crystal & symmetry & system & theory & remark & result & expt. \\
\hline
Al2SeS2 & I41md & - & HSE06 & - & magnetic moment 0.00 μB per atom & - \\
Gd2S3-type Sc$_2$O$_3$ & - & - & r2SCAN & - & electronic permittivity by r2SCAN 5.17 & Sc2O3 (Ia-3): electronic permittivity = 4 (square of refractive index) \\
orthorhombic Dy2 O5 V1 & Pnma, no. 62 & - & a learned potential, harmonic, on a structure that the potential relaxed and DFT didn't & - & lowest optical phonon at Γ (negative if imaginary) by a learned potential 73 cm⁻¹; highest phonon at Γ without the LO shift by a learned potential 893 cm⁻¹; lowest phonon among the waves that double the cell (negative if imaginary) by a learned potential 44 cm⁻¹; most imaginary phonon (negative, or 0 if there is none) by a learned potential 0 cm⁻¹; top of the phonon spectrum by a learned potential 896 cm⁻¹; mean phonon frequency by a learned potential 349 cm⁻¹ & - \\
rhombohedral Pd6 Te1 & R-3m, no. 166 & (10-17) slab & r2SCAN & - & surface energy 1.18 J/m² & - \\
tetragonal Be1 Cd1 Te2 & I-42d, no. 122 & temperature: 300, mass of: Cd, mass: 200.6 & Boltzmann equation in the hybrid HSE06, with Cd's mass set to 200.6 & - & share of the lattice thermal conductivity that is tunnelling between modes at 300 K by the Boltzmann equation in HSE06, with one element's mass changed 1.00 %; share of the heat-carrying phonons' scattering that is by four-phonon collisions at 300 K by the Boltzmann equation in HSE06, with one element's mass changed 11.0 %; free path beyond which half of the heat is carried at 300 K by the Boltzmann equation in HSE06, with one element's mass changed 209.2 nm; lattice thermal conductivity along a at 300 K by the Boltzmann equation in HSE06, with one element's mass changed 5.43 W/(m K); lattice thermal conductivity along b at 300 K by the Boltzmann equation in HSE06, with one element's mass changed 5.43 W/(m K); lattice thermal conductivity along c at 300 K by the Boltzmann equation in HSE06, with one element's mass changed 4.78 W/(m K) & - \\
monoclinic Cr5 Li4 O16 Ti3 & P2, no. 3 & - & r²SCAN+U & - & volume 10.2 Å³ per atom & - \\
AgCuHgSnS4 & I-4 & - & Boltzmann equation in r²SCAN & - & share of the lattice thermal conductivity that is tunnelling between modes at 300 K by the Boltzmann equation in r2SCAN 10.51 %; mean width of the phonons, as a share of their frequency, in r2SCAN at 300 K 4.0 % & - \\
Ag2BeGeO4 & I-4 & - & AMSET without the carriers' screening of phonons (r²SCAN's bands fitted to HSE06's, with spin-orbit coupling) & - & mobility of holes at 300 K by AMSET 2 cm²/(V s); peak power factor with holes at 300 K by AMSET 4.0 μW/(cm K²); Seebeck coefficient with 10¹⁹ holes per cm³ at 300 K by AMSET 536 μV/K; peak figure of merit with holes at 300 K for an assumed lattice 0.12; mobility of holes at 300 K by AMSET along the second-best axis 3 cm²/(V s); rate at which polar phonons scatter holes in the pure crystal at 300 K 223.9 per ps & - \\
cubic Ge3 O8 Zn2 & P4$_3$32, no. 212 & (100) slab & r2SCAN & - & ionization energy 6.84 eV & - \\
rhombohedral O2 Pr1 Rb1 & R-3m, no. 166 & - & r²SCANh & without LO-TO splitting & highest zone-center phonon 445 cm⁻¹ & - \\
orthorhombic Bi2 O5 Ti1 & Cmc2$_1$, no. 36 & compare: mixture & RPBE & - & volume in RPBE 18.00 Å³ per atom; formation energy in RPBE -1.803 eV per atom & - \\
Al1 As1 & - & - & r²SCAN+rVV10 & - & mean linear thermal expansion at 300 K in the full quasi-harmonic approximation by r2SCAN 4.3 10⁻⁶/K; share of the positive part of the expansion at 300 K that modes with a negative Grüneisen parameter cancel, by r2SCAN 23 %; adiabatic warming under pressure at 300 K by r2SCAN with dispersion forces 2.39 K/GPa & linear thermal expansion coefficient = 5.2 10⁻⁶/K (sphalerite, 300 to 1100 K, mean, from lattice parameter data) \\
cubic Hg12 Mg1 & Im-3, no. 204 & - & r2SCAN & - & density 12.47 g/cm³; cohesive energy 0.57 eV/atom; states at Fermi level 0.35 per eV per atom & - \\
tetragonal Pd3 Sb4 Sr2 & I4/mmm, no. 139 & - & Eliashberg theory (on r²SCAN's linear response, with PBEsol's spin-orbit correction) & - & coherence length without defects in r2SCAN, with any correction for spin-orbit coupling 402 nm; product of λ and the phonons' mean square energy in r2SCAN, with any correction for spin-orbit coupling 61 meV²; logarithmic mean energy of the phonons that couple in r2SCAN, with any correction for spin-orbit coupling 6.4 meV & - \\
PdGa2 & Fm-3m & - & r2SCAN & - & magnetic moment 0.00 μB per atom & - \\
Mg3Ag2Ga9 & Immm & (100) surface & r2SCAN & - & work function 4.29 eV & - \\
β-CdP$_2$ & - & - & the Bethe-Salpeter equation (on r²SCAN's bands) & - & binding energy of the lowest singlet exciton by the Bethe-Salpeter equation 0.080 eV; separation of the lowest singlet from the first that isn't dark 66 meV & - \\
cubic B6 Co21 Mn2 & Fm-3m, no. 225 & - & r2SCAN & - & bulk modulus 201 GPa & - \\
FeCrTeO6 & P42nm & start: r²SCAN & spin-polarised G₀W₀@r²SCAN (with r²SCAN+U's spin-orbit coupling added) & - & band gap by G0W0 from r2SCAN with spin-orbit coupling 2.22 eV; splitting of the conduction edge between the spins by G0W0 from r2SCAN with spin-orbit coupling 0.82 eV; margin from the conduction edge up to the lowest empty d level by G0W0 from r2SCAN with spin-orbit coupling 0.00 eV & - \\
Sr3GeO5 & P4/ncc & - & r²SCAN0 & - & static dielectric constant 12.1 & - \\
chalcopyrite CdSnP$_2$ & - & - & r2SCAN & - & formation energy -0.18 eV per atom & formation enthalpy = -89.8 kJ/mol \\
orthorhombic B2 Ga1 Mn2 & Cmmm, no. 65 & - & r2SCAN & - & density 6.72 g/cm³; energy above competing phases 89 meV/atom; cohesive energy 4.62 eV/atom; states at Fermi level 0.29 per eV per atom & - \\
orthorhombic Mo2 Nb1 W3 & Imma, no. 74 & (132) slab & r2SCAN & - & work function 4.64 eV & - \\
orthorhombic Ba1 Cr2 O4 & Pmmn, no. 59 & - & HSE06 & - & computed band gap 3.77 eV & - \\
HfAl4C4 & P-3m1 & - & r²SCAN, for the best-conducting or the mean polarisation & above a zero of ε1 at 0.71 eV that is too damped to count & energy of the lowest plasmon for the best-conducting or the mean polarisation 20.07 eV & - \\
orthorhombic Cu1 K2 P1 & Cmcm, no. 63 & - & r²SCAN+rVV10 & - & density 2.82 g/cm³; energy above competing phases -30 meV/atom; cohesive energy 2.81 eV/atom & - \\
rhombohedral Mg3 Ni1 O4 & R-3m, no. 166 & - & Meep, on r²SCAN with the gap of HSE06 & - & wire-grid extinction ratio at 193 nm 1.0 dB; wire-grid transmittance at 193 nm 90 % & - \\
NiAs-type MnTe & - & - & r2SCAN & - & magnetic moment 0.00 μB per atom & - \\
trigonal Cl6 Hf1 Mg1 & P-31c, no. 163 & - & r²SCAN+U+rVV10 & - & bulk modulus 17 GPa & - \\
tetragonal Ag1 Ga1 Mg2 S4 & I-42m, no. 121 & - & r2SCAN & - & shear modulus 21 GPa; Young's modulus 57 GPa & - \\
rhombohedral La4 O12 Ti3 & R-3, no. 148 & - & r2SCAN & - & electronic permittivity 5.50; lowest optical vibration at Γ 86 cm⁻¹; highest vibration at Γ, with the longitudinal shift 755 cm⁻¹; mean frequency of the polar vibrations 131 cm⁻¹ & - \\
orthorhombic Cs1 Hg1 Nd1 Se3 & Cmcm, no. 63 & (130) slab & r2SCAN & - & surface energy 0.27 J/m² & - \\